First-principles data

At the DFT (LDA) level, Sr<sub>3</sub>PtAl<sub>2</sub>InSi<sub>2</sub> [Amm2] (remark: doubtful: it includes the strain energy of another functional's geometry) shows a heat of formation of -0.61 eV atom⁻¹.

At the DFT-HSE06 level, In<sub>2</sub>B<sub>2</sub>N<sub>3</sub>As [P3m1] (remark: doubtful: it includes the strain energy of another functional's geometry) shows a heat of formation of 0.00 eV atom⁻¹.

At the DFT-HSE06 level, Pb<sub>2</sub>TaO<sub>4</sub> [I4/mmm] shows a heat of formation of -1.71 eV atom⁻¹.

According to MACE-MPA-0 (machine-learned potential), CdInBr<sub>3</sub> [Pnma] has a heat of formation of -0.95 eV atom⁻¹.

At the RPA@PBEsol level, TaCo<sub>3</sub>B<sub>2</sub> [P6/mmm] (remark: doubtful: it includes the strain energy of another functional's geometry) shows a heat of formation of -0.32 eV atom⁻¹.

At the DFT-HSE06 level, AgPd<sub>7</sub>Al<sub>8</sub> [Cm] (remark: doubtful: it includes the strain energy of another functional's geometry) shows a heat of formation of -0.78 eV atom⁻¹.

According to SevenNet-l3i5 (machine-learned potential), TaTe<sub>2</sub> (tantalum(IV) telluride) [P6<sub>3</sub>/mmc] (remark: doubtful: it includes the strain energy of another functional's geometry) has a heat of formation of -0.35 eV atom⁻¹.

According to WC, Co2In3 [P-3m1] (remark: doubtful: it includes the strain energy of another functional's geometry) has a heat of formation of 0.05 eV atom⁻¹.

According to SevenNet-0 (machine-learned potential), CaTl<sub>2</sub>Se<sub>2</sub>O<sub>8</sub> [R-3m] has a heat of formation of -1.23 eV atom⁻¹.

According to SevenNet-l3i5+D3(BJ) (machine-learned potential), C4H9PO4S [Pc] has a heat of formation of -0.47 eV atom⁻¹.

According to DFT-PBEsol, CuMoSe<sub>4</sub> [P-1] (ordered, space group P-1, 67% unlike pairs) has a heat of formation of -0.21 eV atom⁻¹.

According to DFT-r2SCAN, ordered In<sub>0.5</sub>Al<sub>0.5</sub>BP<sub>2</sub> [I-42m] has a heat of formation of -0.18 eV atom⁻¹.

According to DFT (LDA), C<sub>13</sub>H<sub>17</sub>Cl<sub>2</sub>N<sub>5</sub>O<sub>2</sub>Pt [P-1] (remark: doubtful: it includes the strain energy of another functional's geometry) has a heat of formation of -0.31 eV atom⁻¹.

According to DFT-PBEsol, RhCuAl<sub>4</sub> [C2/m] has a heat of formation of -0.42 eV atom⁻¹.

At the DFT-HSE06 level, Mn2Au4Cu3 [C2/m] shows a heat of formation of -0.22 eV atom⁻¹.

At the DFT-HSE06 level, Ti<sub>6</sub>Tl<sub>2</sub>O [Fm-3m] shows a heat of formation of -0.64 eV atom⁻¹.